[HSE06 hybrid DFT] ScZnGa₅ (space group #123): electronic density of states near the Fermi level (within about 0.4 eV) = 0.295 states/eV per atom
[MGGAC] rhombohedral Mn₅Al₈: electronic density of states near the Fermi level (within about 0.4 eV) = 0.448 states/eV per atom, spin polarisation near the Fermi level = -22.92 %, maximum spin magnetic moment on a single atom = 3.439 Bohr magnetons
[GGA-PBEsol] CoAl2 (space group P4/mmm), Cd substituting for Al, 1 in 16: electronic density of states near the Fermi level (within about 0.4 eV) = 0.453 states/eV per atom
[WC] Ta₂NbB₆ (space group #162), neutral Ta-site vacancy, 27 atoms per supercell: electronic density of states near the Fermi level (within about 0.4 eV) = 0.237 states/eV per atom
[OFR2] Zr₂Zn₃Sn₃ (space group #47): electronic density of states near the Fermi level (within about 0.4 eV) = 0.469 states/eV per atom
[AM05] Ca₄PdAg (space group #124), Zn incorporated on the Pd sublattice, 1 out of 4: electronic density of states near the Fermi level (within about 0.4 eV) = 0.716 states/eV per atom
[r²SCAN+SOC] MgCdTe₂ (space group #12), neutral Te-site vacancy (next to 4 Cd and 2 Mg), 48 atoms per supercell: electronic density of states near the Fermi level (within about 0.4 eV) = 0.098 states/eV per atom
[BEEF-vdW] CaNi4Au8 (space group C2/m): electronic density of states near the Fermi level (within about 0.4 eV) = 0.744 states/eV per atom
[r²SCAN+SOC] HfZrAsP (space group #187): electronic density of states near the Fermi level (within about 0.4 eV) = 0.273 states/eV per atom
[revTPSS] CaMg₂Bi₂ (space group #69): electronic density of states near the Fermi level (within about 0.4 eV) = 0.152 states/eV per atom
[r²SCAN+D3(BJ)+SOC] Hf2PdH2 (space group I4/mmm), neutral Pd vacancy, 25-atom cell: electronic density of states near the Fermi level (within about 0.4 eV) = 0.546 states/eV per atom
[r2SCAN meta-GGA] Sr₂Pt₄Ga₃Sb (space group #115), neutral Sb-on-Ga antisite defect (4-fold site), 30 atoms per supercell: electronic density of states near the Fermi level (within about 0.4 eV) = 0.378 states/eV per atom